First-principles data

We ran HSE06 hybrid DFT on the point defect C_N (next to 6 Nb) in Nb2TiN3 in P-6m2, no. 187 (1 in 12) and found that its density of states within about 0.4 eV of the Fermi level is 0.386 states/eV per atom.

We ran r²SCAN+D3(BJ) on a two-dimensional crystal of Sn2ZrS6 in P-31m, no. 162 (3 layers) and found that its mean electron effective mass is 0.46 m_e.